Rb₂KZn₂F₇ (#139) by r²SCAN => calculated band gap 4.9 eV